Simulation summary

Task: estimate the HSE06-D3(BJ)//r²SCAN+rVV10 result for the reaction O-H* + SnBr4 → O-SnBr3* + HBr (first ligand exchange) on amorphous InGaZnO₄ with 6.9 × 10¹⁴ OH groups/cm² (1.16 nm² surface cell) (remark: one patch of a glass that a learned potential made).
Answer: calculated electronic gap of the thin slab model with its surface states prior to the reaction step 3.01 eV, E_HOMO (slab, vs. vacuum, before reaction) -6.69 eV and lowest unoccupied eigenvalue of the slab prior to the step (E_vac = 0) -3.68 eV

Q: What does HSE06-D3(BJ)//r²SCAN+rVV10 give for the etch step (*O)2SiF2 + HF(g) → (*O)SiF3 + *OH (HF breaking the Si-O back bond; once the site has reacted with 1 HF) on amorphous SiO₂ with an areal fluorine density of 4.1 atoms/nm² (Si site with initial bond lengths Si-F 1.56, 1.57 Å and Si-O 1.60, 1.60 Å, breaking the 1.60 Å bond, 1.45 nm² cell) (remark: one edge is a state of the slab's back; one patch of a glass that a learned potential made; one site of one small amorphous model; the surface is metastable, as it has a lower form)?
A: The calculated thin-slab bandgap (before the etch step, surface states included) is 7.67 eV, the HOMO level of the slab before the etch step (E_vac = 0) is -9.83 eV, the vacuum-referenced lowest unoccupied eigenvalue of the slab prior to the step is -2.16 eV, the calculated band gap of the thin slab at the transition state, including surface states is 7.69 eV and the calculated band gap of the thin slab with adsorbed products, including surface states is 7.66 eV.

Q: What does HSE06-D3(BJ)//r²SCAN+rVV10 give for the reaction Si-H* + LaCp3 → Si-La(C5H5)2* + CpH (ligand exchange on a hydrogen-ended surface) on Si(100)-(2×1), with one H on each dimer atom (1.18 nm² cell) (remark: its k-points omit Γ, so the gap may be too wide)?
A: The calculated electronic gap of the thin slab model with its surface states prior to the reaction step is 2.12 eV, the E_HOMO (slab, vs. vacuum, before reaction) is -5.50 eV, the lowest unoccupied eigenvalue of the slab prior to the step (E_vac = 0) is -3.38 eV, the calculated thin-slab band gap including surface states at the transition state is 2.10 eV, the calculated thin-slab E_g including surface states after reaction and desorption of any gaseous byproduct is 2.10 eV and the slab HOMO energy vs. vacuum after reaction (any gas-phase product removed) is -4.81 eV.

Task: estimate the HSE06-D3(BJ)//r²SCAN+rVV10 result for the reaction SiH3(NiPr2) → SiH3* + NiPr2* (dissociative adsorption) on bare monoclinic HfO2(-111) (1.31 nm² cell).
Answer: calculated electronic gap of the thin slab model with its surface states prior to the reaction step 5.62 eV, E_HOMO (slab, vs. vacuum, before reaction) -7.55 eV, lowest unoccupied eigenvalue of the slab prior to the step (E_vac = 0) -1.94 eV, calculated thin-slab band gap including surface states at the transition state 3.71 eV and calculated thin-slab band gap including surface states with the products adsorbed 3.61 eV

Q: What does HSE06-D3(BJ)//r²SCAN+rVV10 give for the etch step *YBr + HBr(g) → *YBr-Br + H (on 1 O) (HBr splitting its H-Br bond; once the site has reacted with 1 HBr) on pristine bixbyite Y₂O₃(111) (1.94 nm² supercell)?
A: The calculated thin-slab bandgap (before the etch step, surface states included) is 4.38 eV, the HOMO level of the slab before the etch step (E_vac = 0) is -6.49 eV, the vacuum-referenced lowest unoccupied eigenvalue of the slab prior to the step is -2.11 eV and the calculated band gap of the thin slab with adsorbed products, including surface states is 3.83 eV.

Task: estimate the HSE06-D3(BJ)//r²SCAN+rVV10 result for the reaction Al-N-H* + TaCl5 → Al-N-TaCl4* + HCl (next cycle's ligand exchange; following N-H* + AlMe3 → N-AlMe2* + CH4 and then N-AlMe2* + NH3 → N-AlMe(NH2)* + CH4 and then N-AlMe(NH2)* + NH3 → N-Al(NH2)2* + CH4; the grafted Al is bonded to one N and two NH2 of the surface) on β-Si₃N₄(0001) surface with 6.0 NH₂/nm² and 6.0 NH/nm² (1.50 nm² surface cell).
Answer: calculated electronic gap of the thin slab model with its surface states prior to the reaction step 4.17 eV, E_HOMO (slab, vs. vacuum, before reaction) -5.02 eV, lowest unoccupied eigenvalue of the slab prior to the step (E_vac = 0) -0.85 eV, calculated thin-slab E_g including surface states after reaction and desorption of any gaseous byproduct 2.98 eV, slab HOMO energy vs. vacuum after reaction (any gas-phase product removed) -6.35 eV and slab LUMO energy relative to vacuum after the reaction step (any gaseous product removed) -3.37 eV

Task: estimate the HSE06-D3(BJ)//r²SCAN+rVV10 result for the reaction SH* → S* + H* (decomposition of an adsorbed fragment; the group's H moves to a surface As atom that is three or more bonds from its site, and its S atom bonds to a surface Al atom that is two bonds from its site) at two bonded surface atoms (Al-SH and As-H) on otherwise adsorbate-free AlAs(110) (1.36 nm² surface cell) (remark: its k-points omit Γ, so the gap may be too wide; the saddle covers only part of the step).
Answer: calculated thin-slab band gap including surface states at the transition state 2.25 eV

Q: What does HSE06-D3(BJ)//r²SCAN+rVV10 give for the etch step (*Ge)2(*GeF)GeF + Br2(g) → (*Ge)2GeBrF + *GeBrF (Br2 breaking the Ge-Ge dimer bond) on F/Ge(100)-(2×1) with F-Ge-Ge-F dimers (1.28 nm² supercell) (remark: a state is metallic, and so sensitive to the k-mesh; its electronic state is in doubt; its k-points omit Γ, so the gap may be too wide)?
A: The calculated band gap of the thin slab at the transition state, including surface states is 0.00 eV.

Task: estimate the HSE06-D3(BJ)//r²SCAN+rVV10 result for the etch step *OH + *OH → *O + H2O(g) (H2O forming from OH and a neighbouring OH; once the site has reacted with 2 HBr) on clean (11̄02) face of α-phase Al₂O₃ (1.22 nm² supercell) (remark: the initial surface may have a lower form).
Answer: calculated thin-slab bandgap (before the etch step, surface states included) 5.42 eV, HOMO level of the slab before the etch step (E_vac = 0) -8.00 eV and vacuum-referenced lowest unoccupied eigenvalue of the slab prior to the step -2.58 eV

Q: What does HSE06-D3(BJ)//r²SCAN+rVV10 give for the etch step *Cu + *OH + HBr(g) → *Cu-Br + H2O(g) (HBr turning OH into H2O; once the site has reacted with 1 HBr) on bare Cu2O(111) (1.24 nm² cell) (remark: the saddle covers only a later part of the step; the surface is metastable, as it has a lower form)?
A: The calculated band gap of the thin slab at the transition state, including surface states is 2.02 eV.

Q: What does HSE06-D3(BJ)//r²SCAN+rVV10 give for the etch step (*Ge)2(*SiH)Ge• + HCl(g) → (*Ge)2(*SiH)GeCl + H(g) (the dangling bond taking Cl from HCl) on (2×1) Si₀.₅Ge₀.₅(100) with one hydrogen atom chemisorbed on each atom of the surface dimers (1.22 nm² supercell) (remark: its k-points omit Γ, so the gap may be too wide; one random arrangement of the alloy)?
A: The calculated thin-slab bandgap (before the etch step, surface states included) is 1.24 eV, the HOMO level of the slab before the etch step (E_vac = 0) is -5.15 eV, the vacuum-referenced lowest unoccupied eigenvalue of the slab prior to the step is -3.92 eV, the calculated band gap of the thin slab at the transition state, including surface states is 1.98 eV, the calculated E_g (thin slab with surface states, after the step, any gaseous product desorbed) is 2.05 eV and the slab HOMO energy vs. vacuum after reaction, with any gas-phase product removed is -5.60 eV.